the reaction Rh(cod)(Cp)* → Rh(Cp)* + cod* on Rh(111) precovered with 10.2 H per nm², 1.57 nm² cell, cod: 1,5-cyclooctadiene
functional: RPBE//rev-vdW-DF2
remark: DFT didn't follow the whole path; the clean surface's value is doubtful
difference in gas-referenced transition-state energy between the covered and clean surfaces (covered − clean): 0.16 eV

one In atom on free-standing graphene with a four-atom hole (one C and its three neighbours) whose 6 rim atoms each carry one H, at the transition state for passing through
functional: r²SCAN+rVV10
d_min(In–H): 2.36 Å

Sb2Te3 (antimony telluride), Te PKA, quintuple-layer tetradymite, 3 bonded Sb, 140 atoms at 0 K with the r2SCAN+rVV10 lattice, PKA direction roughly 3° from [0001], 53° from pointing at a bonded neighbour, its line passing 2.3 Å from the Te atom 3.8 Å ahead, a single 11.9 eV recoil event
functional: RPBE on r²SCAN geometries
remark: not checked against measurements
stored energy E_stored of the displacement damage after structural relaxation: 1.12 eV

B4 zinc oxide, silver-on-zinc substitution paired with a missing zinc atom, charge +1, spin 1, about C1 symmetry, nucleus: O with 3 Zn at 2.01 Å, with the most spin
functional: hybrid DFT (HSE06)
remark: the ground state is unsure
smallest-magnitude principal value of the ¹⁷O hyperfine tensor: 36.2 MHz
¹⁷O principal hyperfine coupling constant (middle by magnitude): 36.5 MHz
principal component of A(¹⁷O) with the largest absolute value: -154 MHz
core-polarization contribution to the ¹⁷O isotropic hyperfine coupling constant: 54.7 MHz

reaction Ru(chd)(CO)3* → Ru(CO)3* + chd* on Ru(10-15) precovered with 5.9 CO per nm², 1.69 nm² cell, chd: 1,3-cyclohexadiene
functional: rev-vdW-DF2
remark: this method missed its lab check on clean surfaces' barriers; the barrier may be far too high, as the path may not begin at the reactant's lowest pose; DFT didn't follow the whole path
barrier height from the adsorbed reactant to the transition state: 1.26 eV

α-Al2O3(0001) slab with a fluorinated surface holding 10.2 F per nm², reaction Al* + 3 F* + Si(CH3)3(OCH3)(g) → Al vacancy + AlF2(OCH3)(g) + SiF(CH3)3(g) at a top Al atom (originally bonded to 3 F and 3 O), 1.37 nm² supercell with the surface rebuilt
functional: rev-vdW-DF2//r²SCAN+rVV10
remark: r2SCAN+rVV10 missed its lab check on which materials etch; the surface has many rebuilt forms, and lower ones may exist
overall reaction energy, normalised to the number of atoms removed: 4.04 eV

monoclinic (P21/c) Hf0.5Zr0.5O2 with La on 6.25% of the cation sites and P on 6.25% of the cation sites, stress-free, one quasi-random Hf14Zr14La2P2O64 cell
functional: DFT (LDA)
remark: not checked against measurements; the polar phase is strongly distorted; a more distorted form of the stress-free polar phase is lower
energy difference from the polar Pca2_1 phase, E − E(Pca2_1): -50.8 meV per formula unit

F/Si(100)-(2×1) (two F per dimer, one on each atom), one impact of a neutral 5 eV F atom, normal incidence, aimed 0.1 Å from the highest Si atom, on a line passing 0.59 Å from an F 1.5 Å above the top and 0.10 Å from an Si at the top, slab at 0 K, at the moment of greatest force on the projectile
functional: DFT (r2SCAN)
remark: not checked against measurements; one trajectory, not a mean
E_pot − E_pot(slab at rest, projectile at ∞): 0.20 eV

zinc-blende ZnS in F-43m, Al on Zn's site next to a vacancy of S, in its lowest form at each charge
functional: hybrid DFT (HSE06)
remark: the pair may not be bound; not checked against measurements
defect level E(+3/+1) − Ev, hydrostatic strain with ΔV/V₀ = -1.5%: 1.005 eV
defect level E(+3/+1) − Ev, hydrostatic strain with ΔV/V₀ = +1.5%: 1.258 eV
charge transition level ε(+3/+1) relative to the VBM at -2% biaxial strain in the (001) plane, most favorable defect orientation: 0.901 eV
charge transition level ε(+3/+1) relative to the VBM at +2% biaxial strain in the (001) plane, most favorable defect orientation: 1.162 eV
defect level E(+3/+1) − Ev in the most stable orientation, uniaxially stressed along [110] to -1% strain: 1.033 eV
defect level E(+3/+1) − Ev in the most stable orientation, uniaxially stressed along [110] to +1% strain: 1.139 eV

P substituting for Co at the coincidence interface of B20 CoSi(001) with N-terminated TiN(111), on the most loosely packed Co site, 1.15 nm²/solute, 6:15 matched surface cells, rotated 0°, TiN strained by 1.5%/-2.4%
functional: DFT (r2SCAN)
remark: not checked against measurements; an idealized interface, with no sites tried inside the TiN; r2SCAN probably overstates its magnetism; may not be fully relaxed; the host has moments that may be an artifact; the interface was relaxed in a higher electronic state
energy change on moving the solute from a substitutional site in bulk CoSi to the segregation site: -3.48 eV

bare NiSi(010), in the setting Pnma, whose b is the shortest axis, surface Ni atom (bonded to 4 Si, and to N of the adsorbate; 0.3 Å above the adsorbate-free surface's top heavy atom) beside reacted Ta(NMe2)5 (split into C8H24N4Ta (on Ni and Si) and C2H6N (on Ni and Si)), coverage 0.44 per nm²
functional: RPBE ΔSCF on r²SCAN+rVV10 geometries
remark: its lab check passed, but had no case like this; the thin slab distorts; the surface is metastable, as it has a lower form; other products may be lower
Ni 2p3/2 chemical shift referenced to the substrate's own Ni 2p3/2 line: -0.88 eV

wurtzite gallium nitride in No. 186, iron-on-gallium substitution paired with a scandium-on-gallium substitution, charge +1, spin 2, about C1 symmetry, nucleus: Sc with 4 N at 2.04 to 2.13 Å, part of the defect, 3.2 Å from the atom with the most spin
functional: DD-PBE0 on HSE06 geometries
remark: not checked against measurements
⁴⁵Sc quadrupolar coupling constant CQ: -7.78 MHz

Si0.5Ge0.5(100)-(2×1), with one F on each dimer atom, etch step F2(g) → F (on a further Ge and a further Si) + F (on the site's neighbour Si), with the surface's Ge-Si parted (the first reaction of F2 near the Ge-Si back bond of (*Ge)(*Si)(*SiF)GeF), at a site with one Ge that starts bonded to F at 1.75, Si at 2.40, Si at 2.47 and Ge at 2.44 Å, 1.22 nm² cell
functional: r²SCAN+rVV10
remark: one random arrangement of the alloy
out-of-plane dipole change per cell with the reaction products still adsorbed (relative to the surface before reaction, positive outwards): -0.01 e Å

W(110) + 1.2 S/nm² (adsorbed on the bare surface), removal of one surface atom as W(g), surface area of 0.85 nm² per cell
functional: rev-vdW-DF2//r²SCAN+rVV10
remark: not checked against measurements; an upper bound
minimum removal energy over the sites sampled, any ligands coming from the surface: 10.15 eV

cubic Mo (molybdenum) in No. 229, V randomly substituted for Mo, concentration of 25.0 per 100 host sites, no thermal vibrations, isotropic average
functional: PBEsol + Kubo-Greenwood
residual (zero-temperature) resistivity: 5.5 μΩ·cm
specific residual resistivity of the defects ρ0/c: 0.22 μΩ cm per % of sites

m-zirconia, chlorine-on-oxygen substitution paired with a niobium-on-zirconium substitution, charge +1, spin 1/2, on the O site with 3 Zr at a mean 2.09 Å, about C1 symmetry, nucleus: O with 1 Nb at 2.12 Å and 3 Zr at 2.18 to 2.43 Å, 2.12 Å from the atom with the most spin
functional: DD-PBE0 on HSE06 geometries
¹⁷O isotropic hyperfine coupling constant: 0.69 MHz
¹⁷O anisotropic HFCC A_aniso (A∥ = A_iso + 2A_aniso): -2.84 MHz
nuclear quadrupole coupling constant of ¹⁷O: 1.84 MHz
N↑ − N↓ in the atom's Voronoi cell: 0.019 electrons

zinc-blende gallium arsenide, sulfur-on-arsenic substitution paired with a missing gallium atom, charge -2, C3v symmetry, local vibrational mode: the only one, 2-fold degenerate
functional: DFT (r2SCAN)
remark: may lie within the host's longitudinal optical band
harmonic frequency shift Δω for ³⁴S relative to ³²S at the defect's sulfur site: -6.2 cm⁻¹

Cu(P(CH3)3)(acac) adsorbed on Al-terminated θ-CuAl2(001) precovered with 15.9 Al per nm², 1.83 nm² cell, acac: acetylacetonate
functional: rev-vdW-DF2
remark: an adsorbed state may be short-lived
Cu-P bond length of the adsorbed species: 2.28 Å
length of the longest C-P bond within the adsorbed species: 1.84 Å

cubic ordered AlSb0.125As0.875 in No. 216, lithium-on-aluminum substitution, ordered alloy, 16e site, 4 As neighbours at a mean 2.48 Å
functional: r²SCAN with HSE06 band edges
remark: a further charge may be stable
maximum stable charge state, q_max: -1 e
minimum stable charge state: -2 e

vacant Al site at the (21-30)-oriented 180° domain wall in w-AlN, IDB* inversion domain boundary, kinks every 2½ unit cells, wall step by motion of these kinks, defect charge -3, 1 defect per 123 Å² of wall
functional: HSE06 on r²SCAN+rVV10 geometries
remark: not checked against measurements; uncorrected for its images' field, which can attract the wall
abs(ΔE) between the two domains: 0.000 eV

HfSiO4 in I41/amd, Gd on Hf's site
functional: DD-RSH-CAM
remark: a lower state may be missing; a charge may not be stable; this method missed its lab check on levels
ZPL (e⁻ capture at q = 0): 7.43 eV
reorganization energy for electron capture by the q = 0 defect: 1.44 eV
average phonon energy for electron capture in charge state 0: 77 meV
lower bound on the Huang–Rhys factor S for electron capture in charge state 0: 18.8
classical activation energy for non-radiative electron capture by a centre of charge 0: 6.22 eV
peak photon energy emitted if electron capture by the 0 charge state is radiative: 5.99 eV

amorphous multicomponent oxide with In, Ga and Zn cations in a mole ratio of 2:1:1, O atom (neighbours In at 2.08 Å (which has 4 O), In at 2.20 Å (5 O), In at 2.22 Å (5 O), In at 2.23 Å (5 O); 2.3 Å from the defect) at an O vacancy (charge 0; the missing O was bonded to 3 In; nearest metals In at 1.7 Å, In at 1.9 Å, In at 2.3 Å, In at 3.1 Å and Ga at 3.3 Å), 1 eV smearing, energy calibration from the experimental ZnO peak position
functional: LAK with a full core hole on r²SCAN geometries
remark: not checked against measurements; a learned potential made the glass
O K-edge absorption cross section at the 1st of 3 peaks: 0.88 Mb
X-ray absorption cross-section σ at the 2nd of 3 O K-edge peaks: 0.80 Mb
oxygen K-edge X-ray absorption cross section at peak 3 of 3: 0.36 Mb

surface-bound H2 on aluminum-terminated Ni2Al3(10-11)
functional: detailed balance with unit sticking on optB88-vdW//rev-vdW-DF2
remark: the same calculation in rev-vdW-DF2 missed its lab check on binding energies
log10(kd/s⁻¹) for desorption at 200 °C: 11.3
log10(kd/s⁻¹) for desorption at 300 °C: 11.3
log10(kd/s⁻¹) for desorption at 400 °C: 11.2

Co in P63/mmc, cleavage through a sheet of Hf on Co sites in the (0001) plane, 4.78 Hf per nm² or 1 per 4 primitive cells of the plane, neutral cell, cut between atomic planes 1.98 Å apart
functional: RPBE on rescaled PBEsol geometries
remark: the same calculation in PBEsol missed its lab check
E_seg per Hf atom (bulk → relaxed cleavage surface, negative values weaken cohesion): -0.66 eV
relative change in relaxed W_sep vs. the pure crystal: -12.6 %

(0001) surface of β-Si3N4 with NH2 and NH coverages of 6.0 and 6.0 nm⁻², C atom (in a molecule with no bond to the surface; bonded to 4 C) of intact adsorbed dicobalt hexacarbonyl tert-butylacetylene, at a coverage of 0.67/nm²
functional: r²SCAN on r²SCAN+rVV10 geometries
ground-state partial charge on C from Bader analysis: 0.13 e
Q_Bader of C (final state, incl. core-hole charge): -0.99 e
Bader electrons gained by the adsorbate upon core-hole creation (overestimates the charge transfer): 0.06

hexagonal TaN (tantalum nitride) in No. 187, interstitial manganese
functional: DFT (r2SCAN)
Bader charge on Mn: -0.17 e
magnetic moment on the Mn atom: 0.39 Bohr magnetons
Ω_rel: 15.1 Å3
d_min(Mn-N): 1.78 Å
d_min(Mn-Ta): 2.28 Å

orthorhombic Ni2Si (dinickel silicide) in No. 62, randomly distributed substitutional Ni on Si sites, Mott two-current model, 12.0 in every 100 lattice sites, equivalent to 36% of Si sites, spins initialized ferromagnetically, lattice vibrations neglected, direction-averaged
functional: r²SCAN + Kubo-Greenwood on PBEsol geometries
remark: spin mixing could raise it; a cell changed shape, which a film might not allow; this functional tends to overestimate metals' moments
residual (zero-temperature) resistivity: 63.5 μΩ·cm
specific residual resistivity of the defects ρ0/c: 5.3 μΩ cm per % of sites

amorphous gallium zinc oxide with an atomic Ga:Zn ratio of 1:2, Zn atom (with a share of the trapped electrons; neighbours O at 1.96, 2.01 and 2.16 Å; nearest metal Ga at 2.61 Å; 1.9 Å from the defect) at an O vacancy holding one H (charge -1; as H on metal; the missing O was bonded to 1 Ga and 3 Zn; nearest metals Ga at 1.7 Å, Zn at 1.9 Å, Zn at 2.1 Å, Zn at 2.3 Å and Ga at 3.5 Å)
functional: DFT (r2SCAN)
remark: not checked against measurements; a learned potential made the glass; metals trap two of the electrons, and in HSE06 such forms are almost never as stable as charge +1; without the cell's charged background, about 0.2 eV higher per unit of positive charge; with the core hole its sign may differ
initial-state zinc 1s core-electron binding energy minus its mean value in the film without defects: 0.47 eV
ΔEB(Zn 1s, initial state) with respect to the same site in the defect-free cell: 0.18 eV

α-cristobalite SiO2(101) with 4.9 single silanols per nm², band of the rock of CH3 bonded to N (mixed with the antisymmetric deformation of CH3 bonded to N; the highest in wavenumber of 3 such; 2 modes per cell) at the reacting site after the step O-Mo(NMe2)3* → O-MoH(NMe2)2* + MeN=CH2 (earlier: Mo(NMe2)4 binds at O-H and loses NMe2 as HNMe2), 1.6 nm² cell
functional: rev-vdW-DF2
remark: not checked against measurements; the product may have lower forms
infrared intensity per cell for polarization perpendicular to the surface: 4.6 km/mol

gas-phase protolysis Co(EtCp)2 + HI → Co(EtCp)I + EtCpH, EtCpH: 1-ethylcyclopentadiene
functional: PW6B95-D3(BJ)//ωB97X-D3(BJ)
remark: the same calculation in ωB97M-V missed its lab check on activation energies
enthalpy of TS 1 of 2 at 298 K relative to the separated reactants, doublet surface: 37.9 kJ/mol

breaking of the Si-N bond by H2F3⁻(aq) in SiN_x modeled as the cluster Si(NH2)F2-N(SiH3)2, plus 3 explicit H2O, etchant conc. 1 M, proceeding associatively
functional: LC-ωPBE-D3(BJ)/SMD//B3LYP-D4
remark: this method missed its lab check
Gibbs energy change ΔG for forming the prereaction complex from the separated reactants at 25 °C: 34.1 kJ/mol
free energy of TS1 (Si–F formation with H transfer) relative to the isolated reactants at 25 °C: 41.1 kJ/mol
Gibbs free energy of the first intermediate (adduct) relative to the separated reactants at 25 °C: 0.4 kJ/mol
relative free energy at 25 °C of the adduct formed as the second intermediate, with the sum of the isolated reactants set to zero: -27.5 kJ/mol
Gibbs energy at 25 °C of the third activated complex (formation of the Si–F bond and transfer of hydrogen) taking the separated reactants as zero: -12.9 kJ/mol
Int3 adduct free energy vs. free reactants (25 °C): -64.4 kJ/mol

amorphous gallium zinc oxide with an atomic Ga:Zn ratio of 1:1, Zn atom (bonded to 4 O; 3.58 Å from the defect) at interstitial H (charge -1; as a hydroxyl; nearest metals Zn at 2.6 Å, Ga at 2.6 Å, Zn at 2.7 Å, Zn at 2.8 Å and Ga at 2.9 Å)
functional: HSE06 on r²SCAN geometries
remark: such values missed their lab check; a learned potential made the glass; metals trap two of the electrons
zinc-67 quadrupolar coupling C_Q: 24.5 MHz